Simulation summary

Q: What does r2SCAN meta-GGA give for AlAs (F-43m) with Ge on 3.12% of the As sites (6.8×10²⁰ cm⁻³) (periodic array of neutral dopants, at the undoped r2SCAN lattice) (remark: not checked against measurements)?
A: The SOC-induced change in E_VBM − EF (undoped host, rigid-band approximation, same hole concentration) is 0.077 eV.

Task: estimate the r2SCAN meta-GGA result for the P-4m2 phase of InAlP2 with cadmium substituted for 6.25% of its aluminum atoms (6.8×10²⁰ dopants per cm³) (ordered alloy, periodic array of neutral dopants, at the undoped r2SCAN lattice) (remark: not checked against measurements).
Answer: SOC-induced change in E_VBM − EF (undoped host, rigid-band approximation, same hole concentration) 0.025 eV

Task: estimate the r2SCAN meta-GGA result for Te-doped BP (F-43m, 6.7×10²⁰ cm⁻³, 1.56% of P sites substituted) (periodic array of neutral dopants, at the undoped r2SCAN lattice) (remark: not checked against measurements).
Answer: shift of the Fermi level relative to the conduction band edge due to spin-orbit coupling (rigid-band undoped host, same electron count) 0.000 eV

Q: What does r2SCAN meta-GGA give for Si-doped In2O3 (Ia-3, 4.8×10²⁰ cm⁻³, 1.56% of In sites substituted) (periodic array of neutral dopants, site beside 6 O, at the undoped r2SCAN lattice, site symmetry -3) (remark: not checked against measurements; another form is close in energy, and other methods may prefer it)?
A: The shift of the Fermi level relative to the conduction band edge due to spin-orbit coupling (rigid-band undoped host, same electron count) is -0.001 eV.

Task: estimate the r2SCAN meta-GGA result for In2O3 (Ia-3) with Se on 3.12% of the In sites (9.5×10²⁰ cm⁻³) (periodic array of neutral dopants, site beside 6 O, at the undoped r2SCAN lattice, site symmetry 1) (remark: not checked against measurements; another form is close in energy, and other methods may prefer it).
Answer: shift of the Fermi level relative to the conduction band edge due to spin-orbit coupling (rigid-band undoped host, same electron count) -0.001 eV